Simulation summary

crystal & functional & remark & n(633 nm) \\
\hline
amorphous Al71B24Ti5 oxide & r2SCAN with HSE06's shift & a learned potential made the glass & 1.672 \\
amorphous (ZnO)0.696(WO3)0.217(In2O3)0.087 & r2SCAN with HSE06's shift & a learned potential made the glass & 2.012 \\
amorphous Si32N38H30 (at.%, 2.687 g/cm3) & r2SCAN with HSE06's shift & a learned potential made the glass; this method failed a lab check: refractive index & 2.078 \\
amorphous (SiO2)0.807(B2O3)0.136(TiO2)0.057 & r2SCAN with HSE06's shift & a learned potential made the glass & 1.466 \\
amorphous Zn62Ge30In8 oxide & r2SCAN with HSE06's shift & a learned potential made the glass & 1.935 \\
amorphous Si5B51C29N15 (at.%, 2.797 g/cm3) & r2SCAN with HSE06's shift & a learned potential made the glass; this method failed a lab check: refractive index & 2.778 \\
amorphous Sn68In32 oxide & r2SCAN with HSE06's shift & a learned potential made the glass & 2.096 \\
melt-quenched amorphous 44.9In$_2$O$_3$-55.1ZnO (mol%) & r2SCAN with HSE06's shift & a learned potential made the glass & 2.139 \\
amorphous Si73N27 (at.%, 2.443 g/cm3) & r2SCAN with HSE06's shift & a learned potential made the glass; this method failed a lab check: refractive index & 3.515 \\
amorphous (ZnO)0.78(WO3)0.17(GeO2)0.05 & r2SCAN with HSE06's shift & a learned potential made the glass & 2.003 \\
amorphous (ZnO)0.77(GeO2)0.13(WO3)0.1 & r2SCAN with HSE06's shift & a learned potential made the glass & 1.972 \\
amorphous (ZnO)0.71(MgO)0.29 & r2SCAN with HSE06's shift & a learned potential made the glass & 1.958 \\
amorphous Si16C26O10H48 (2.083 g/cm3) & r2SCAN with HSE06's shift & a learned potential made the glass; this method failed a lab check: refractive index & 1.900 \\
amorphous B45N40H15 at 2.668 g/cm³ & r2SCAN with HSE06's shift & a learned potential made the glass; this method failed a lab check: refractive index & 2.212 \\
amorphous B48C13N39 (3.109 g/cm3) & r2SCAN with HSE06's shift & a learned potential made the glass; this method failed a lab check: refractive index & 2.447 \\
amorphous Si20C28N15H37 (at.%, 2.577 g/cm3) & r2SCAN with HSE06's shift & a learned potential made the glass; this method failed a lab check: refractive index & 2.212 \\
amorphous Si35B11C46H8 (at.%, 2.698 g/cm3) & r2SCAN with HSE06's shift & a learned potential made the glass; this method failed a lab check: refractive index & 2.724 \\
amorphous (ZnO)0.859(Ga2O3)0.087(HfO2)0.054 & r2SCAN with HSE06's shift & a learned potential made the glass & 2.012 \\